Computed values

Crystal & Space group & System & measured & Method & Result \\
\hline
NbMo3S4Se4 & P-6m2, no. 187 & As-for-Se substitution (next to 3 Nb), 1 in 16 & - & r2SCAN+D3(BJ) & lattice constant a 3.262 Å; lattice constant c 25.26 Å; mean distance from the doped site to its 3 nearest neighbours 2.613 Å; change in volume per atom -0.270 % \\
GaAl5As2Sb4 & P3m1 & Si substituting for Ga, 1 in 4 & - & DFT (r2SCAN) & lattice constant a 4.241 Å; lattice constant c 20.90 Å; mean distance from the doped site to its 4 nearest neighbours 2.616 Å; change in volume per atom 0.070 % \\
HoMn2Si2 & I4/mmm, no. 139 & Ge-for-Si substitution, 25% Ge & - & DFT (PBEsol) & lattice constant a 3.861 Å; lattice constant c 10.24 Å; mean distance from the doped site to its 5 nearest neighbours 2.405 Å; change in volume per atom 1.742 % \\
HfTa4VC4 & P2/m, no. 10 & - & - & DFT (r2SCAN) & lattice constant a 5.421 Å; lattice constant b 3.133 Å; lattice constant c 7.633 Å \\
CdGaSbS & R3m, no. 160 & Hg-for-Ga substitution, 1 in 7 & - & DFT (r2SCAN) & lattice constant a 4.257 Å; lattice constant c 20.99 Å; mean distance from the doped site to its 4 nearest neighbours 2.701 Å; change in volume per atom 1.159 % \\
Cd5ZnTe6 & R3, no. 146 & - & - & DFT (r2SCAN) & lattice constant a 7.926 Å; lattice constant c 22.53 Å \\
Nb2VAu2 & I4/mmm, no. 139 & Mn-for-vanadium substitution, 1 in 5 & - & DFT (r2SCAN) & lattice constant a 3.292 Å; lattice constant c 15.38 Å; mean distance from the doped site to its 14 nearest neighbours 2.929 Å; change in volume per atom -0.727 % \\
Ba2Ag4Ga3Al & C222, no. 21 & Cd-for-Ag substitution (site 1 of 3), 1 in 12 & - & DFT (PBEsol) & lattice constant a 6.387 Å; lattice constant b 6.516 Å; lattice constant c 10.89 Å; mean distance from the doped site to its 4 nearest neighbours 2.723 Å; change in volume per atom 0.449 % \\
CaCo4Cu3O12 & Im-3, no. 204 & Ti-for-Co substitution, 1 in 8 & - & DFT (r2SCAN) & lattice constant a 7.147 Å; mean distance from the doped site to its 6 nearest neighbours 1.941 Å; change in volume per atom 0.214 % \\
AgSnInSe3 & Cmcm, no. 63 & - & - & DFT (r2SCAN) & lattice constant a 3.949 Å; lattice constant b 14.26 Å; lattice constant c 10.95 Å; density 6.230 g/cm³; mean distance to the nearest neighbour 2.642 Å; shortest distance between two atoms 2.544 Å \\
Tl2O & R-3m & - & a = 3.516, c = 37.84 Å (anti-CdI2 polytype, rhombohedral), density 10.36 g/cm³ (rhombohedral) & rev-vdW-DF2 & lattice constant a 3.566 Å; lattice constant c 38.12 Å; density 10.08 g/cm³; mean distance to the nearest neighbour 2.553 Å; mean spacing of the layers 6.353 Å \\
cubic STO & Pm-3m, no. 221 & - & a = 3.905 Å (cubic perovskite, bulk) & DFT (r2SCAN) & lattice constant a 3.913 Å \\
CsRbZn2P2 & P-3m1, no. 164 & Ba-for-Cs substitution, 1 in 4 & - & DFT (r2SCAN) & lattice constant a 4.091 Å; lattice constant c 11.04 Å; mean distance from the doped site to its 18 nearest neighbours 3.790 Å; change in volume per atom -2.035 % \\
γ2-Mn5Al8 & - & Fe-for-Mn substitution (next to 6 Al and 6 Mn), 1 in 10 & - & DFT (r2SCAN) & lattice constant a 12.77 Å; lattice constant c 7.845 Å; mean distance from the doped site to its 12 nearest neighbours 2.638 Å; change in volume per atom -0.364 % \\
Sr8In2P & P-1, no. 2 & - & - & DFT (r2SCAN) & lattice constant a 4.431 Å; lattice constant b 9.197 Å; lattice constant c 12.50 Å \\
GdV4Mn3O12 & Im-3, no. 204 & Co-for-Mn substitution, 1 in 6 & - & DFT (PBEsol) & lattice constant a 7.340 Å; mean distance from the doped site to its 4 nearest neighbours 1.929 Å; change in volume per atom -0.863 % \\
Zr2TiNbN4 & P4mm & Cl substituting for N (next to 4 Nb, 1 Ti and 1 Zr), 1 in 16 & - & DFT (r2SCAN) & lattice constant a 3.206 Å; lattice constant c 9.022 Å; mean distance from the doped site to its 6 nearest neighbours 2.519 Å; change in volume per atom 3.733 % \\
Mn3Fe3Ge2 & P-6m2 & In substituting for Ge (site 1 of 2), 1 in 6 & - & DFT (r2SCAN) & lattice constant a 5.398 Å; lattice constant c 4.295 Å; mean distance from the doped site to its 12 nearest neighbours 2.757 Å; change in volume per atom 3.797 % \\
Hf4ZrSSe9 & P3m1, no. 156 & - & - & r2SCAN+D3(BJ) & lattice constant a 3.748 Å; lattice constant c 30.83 Å \\
MgTaIr2 & P4/mmm & - & - & DFT (r2SCAN) & lattice constant a 3.016 Å; lattice constant c 6.875 Å; density 15.66 g/cm³; mean distance to the nearest neighbour 2.728 Å; shortest distance between two atoms 2.717 Å \\
Ca3Ag2Ge4 & C2/m, no. 12 & Ga-for-Ge substitution (3-fold site), 1 in 12 & - & DFT (r2SCAN) & lattice constant a 10.93 Å; lattice constant b 4.392 Å; lattice constant c 8.656 Å; mean distance from the doped site to its 3 nearest neighbours 2.556 Å; change in volume per atom 0.088 % \\
molybdenum mononitride (MoN) & P31c, no. 159 & - & - & DFT (PBEsol) & lattice constant a 5.684 Å; lattice constant c 5.620 Å \\
orthorhombic perovskite BTO & - & Ni-for-Ti substitution, 1 in 8 & - & DFT (r2SCAN) & lattice constant a 3.953 Å; lattice constant b 5.682 Å; lattice constant c 5.716 Å; mean distance from the doped site to its 6 nearest neighbours 1.952 Å; change in volume per atom -1.401 % \\
Zr6RuTe2 & P31m, no. 157 & - & - & DFT (r2SCAN) & lattice constant a 7.876 Å; lattice constant c 3.632 Å \\